1. NiReSiP (space group Pmn2₁): r²SCAN volume per atom 13.0 Å^3/atom
2. strontium aluminum thorium oxide (SrAl₂ThO₆) (space group P4/mmm): r²SCAN volume per atom 10.7 Å^3/atom
3. Nb-Sn-Bi compound Nb₁₄Sn₃Bi₂ (space group P4mm): r2SCAN+rVV10 volume per atom 21.3 Å^3/atom
4. GaMgPSe (space group R3m): r2SCAN+rVV10 volume per atom 22.9 Å^3/atom
5. cesium strontium antimonide (CsSrSb) (space group Pnma): HSE06+D3 volume per atom 41.2 Å^3/atom
6. hafnium zirconium nitride (Hf₅Zr₃N₂) (space group Ibam): r²SCAN volume per atom 18.6 Å^3/atom
7. CuSe₂O₆ (space group Cc): r2SCAN+U+rVV10 volume per atom 15.1 Å^3/atom
8. Hf-Fe-Ga compound HfFe₆Ga₆ (space group Immm): r²SCAN volume per atom 13.8 Å^3/atom
9. Be₄BO₄N (space group R3m): r²SCAN volume per atom 6.6 Å^3/atom
10. B₅CN₄ (space group Pmma): r²SCAN volume per atom 6.0 Å^3/atom
11. Co₅O₁₀H₄ (space group Pnma): r2SCAN+U volume per atom 7.5 Å^3/atom
12. calcium zinc tungsten nitride (CaZn₂WN₄) (space group Pbca): r²SCAN volume per atom 13.6 Å^3/atom
13. calcium neodymium aluminum oxide (CaNdAlO₄) (space group P4/nmm): HSE volume per atom 11.8 Å^3/atom
14. cesium scandium oxide (CsSc₃O₅) (space group Amm2): r²SCAN volume per atom 15.5 Å^3/atom
15. ReN2H (space group P63mc): r2SCAN+rVV10 volume per atom 8.8 Å^3/atom
16. Ag3ScSb2S6 (space group R3): r2SCAN+rVV10 volume per atom 24.9 Å^3/atom